r2SCAN with spin–orbit coupling run on MoO8P2 (P2_12_12, No. 18), p-type carriers (remark: The holes are so heavy that they may hop rather than move in bands, which the calculation assumes) finished: Seebeck coefficient at 900 K (doping 1e+18 per cm³) = 835 μV/K, Seebeck coefficient at 900 K (doping 1e+19 per cm³) = 638 μV/K, Seebeck coefficient at 900 K (doping 1e+20 per cm³) = 439 μV/K, Seebeck coefficient at 900 K (doping 1e+21 per cm³) = 238 μV/K
r2SCAN with spin–orbit coupling run on C7H4N3OTl (P-1, No. 2), conduction electrons finished: Seebeck coefficient at 900 K (doping 1e+18 per cm³) = -703 μV/K, Seebeck coefficient at 900 K (doping 1e+19 per cm³) = -505 μV/K, Seebeck coefficient at 900 K (doping 1e+20 per cm³) = -306 μV/K, Seebeck coefficient at 900 K (doping 1e+21 per cm³) = -109 μV/K
r2SCAN with spin–orbit coupling run on ZnSeO3·H2O (P2_1/c, No. 14), conduction electrons finished: Seebeck coefficient at 900 K (doping 1e+18 per cm³) = -825 μV/K, Seebeck coefficient at 900 K (doping 1e+19 per cm³) = -627 μV/K, Seebeck coefficient at 900 K (doping 1e+20 per cm³) = -428 μV/K, Seebeck coefficient at 900 K (doping 1e+21 per cm³) = -229 μV/K
r2SCAN with spin–orbit coupling run on cadmium(II) selenide (P6_3mc, No. 186), p-type carriers (remark: The undoped crystal's own electrons and holes change the coefficient by 10 μV/K or more up to 10¹⁸ per cm³ at 900 K, and the second set's often at heavier doping and lower temperature too. Those values hang on the gap, and on giving electrons and holes the same relaxation time. r2SCAN usually makes a gap too narrow. HSE06 gives these bands a gap of 1.43 eV) finished: Seebeck coefficient at 900 K (doping 1e+18 per cm³) = 627 μV/K, Seebeck coefficient at 900 K (doping 1e+19 per cm³) = 462 μV/K, Seebeck coefficient at 900 K (doping 1e+20 per cm³) = 269 μV/K, Seebeck coefficient at 900 K (doping 1e+21 per cm³) = 118 μV/K
HSE06 run on rhombohedral dysprosium oxide fluoride, p-type carriers finished: Seebeck coefficient at 900 K (doping 1e+18 per cm³) = 811 μV/K, Seebeck coefficient at 900 K (doping 1e+19 per cm³) = 613 μV/K, Seebeck coefficient at 900 K (doping 1e+20 per cm³) = 414 μV/K, Seebeck coefficient at 900 K (doping 1e+21 per cm³) = 217 μV/K
r2SCAN with spin–orbit coupling run on Na2O10UW2 (P-1, No. 2), p-type carriers finished: Seebeck coefficient at 900 K (doping 1e+18 per cm³) = 744 μV/K, Seebeck coefficient at 900 K (doping 1e+19 per cm³) = 546 μV/K, Seebeck coefficient at 900 K (doping 1e+20 per cm³) = 347 μV/K, Seebeck coefficient at 900 K (doping 1e+21 per cm³) = 147 μV/K
r2SCAN with spin–orbit coupling run on BiFO3S (P2_1/m, No. 11), conduction electrons finished: Seebeck coefficient at 900 K (doping 1e+18 per cm³) = -731 μV/K, Seebeck coefficient at 900 K (doping 1e+19 per cm³) = -533 μV/K, Seebeck coefficient at 900 K (doping 1e+20 per cm³) = -336 μV/K, Seebeck coefficient at 900 K (doping 1e+21 per cm³) = -155 μV/K
r2SCAN with spin–orbit coupling run on Ba2SSe3 (P1, No. 1), p-type carriers (remark: The undoped crystal's own electrons and holes change the coefficient by 10 μV/K or more up to 10¹⁹ per cm³ at 900 K, and the second set's often at heavier doping and lower temperature too. Those values, of which some even have their sign reversed, hang on the gap, and on giving electrons and holes the same relaxation time. r2SCAN usually makes a gap too narrow. HSE06 gives these bands a gap of 1.67 eV) finished: Seebeck coefficient at 900 K (doping 1e+18 per cm³) = -18 μV/K, Seebeck coefficient at 900 K (doping 1e+19 per cm³) = 503 μV/K, Seebeck coefficient at 900 K (doping 1e+20 per cm³) = 324 μV/K, Seebeck coefficient at 900 K (doping 1e+21 per cm³) = 145 μV/K
HSE06 with spin–orbit coupling run on Ba3Hf2Se7 (I4/mmm, No. 139), p-type carriers finished: Seebeck coefficient at 900 K (doping 1e+18 per cm³) = 221 μV/K, Seebeck coefficient at 900 K (doping 1e+19 per cm³) = 522 μV/K, Seebeck coefficient at 900 K (doping 1e+20 per cm³) = 338 μV/K, Seebeck coefficient at 900 K (doping 1e+21 per cm³) = 175 μV/K
r2SCAN with spin–orbit coupling run on Cd4Se3Te (P-43m, No. 215), p-type carriers (remark: The undoped crystal's own electrons and holes change the coefficient by 10 μV/K or more up to 10¹⁸ per cm³ at 900 K, and the second set's often at heavier doping and lower temperature too. Those values hang on the gap, and on giving electrons and holes the same relaxation time. r2SCAN usually makes a gap too narrow. HSE06 gives these bands a gap of 1.21 eV) finished: Seebeck coefficient at 900 K (doping 1e+18 per cm³) = 505 μV/K, Seebeck coefficient at 900 K (doping 1e+19 per cm³) = 463 μV/K, Seebeck coefficient at 900 K (doping 1e+20 per cm³) = 273 μV/K, Seebeck coefficient at 900 K (doping 1e+21 per cm³) = 121 μV/K
HSE06 with spin–orbit coupling run on Zn2Ge3O8 (C2/m), electrons finished: Seebeck coefficient at 900 K (doping 1e+18 per cm³) = -482 μV/K, Seebeck coefficient at 900 K (doping 1e+19 per cm³) = -287 μV/K, Seebeck coefficient at 900 K (doping 1e+20 per cm³) = -117 μV/K
HSE06 with spin–orbit coupling run on BeHgS2 (I-42d, No. 122), conduction electrons finished: Seebeck coefficient at 900 K (doping 1e+18 per cm³) = -468 μV/K, Seebeck coefficient at 900 K (doping 1e+19 per cm³) = -274 μV/K, Seebeck coefficient at 900 K (doping 1e+20 per cm³) = -113 μV/K